r2SCAN+rVV10 predicts that ReMoSSeTe2 (P3m1, No. 156) (superlattice with a 1 + 1 repeat) has a DOS within ~0.4 eV of EF of 0.448 states/eV per atom.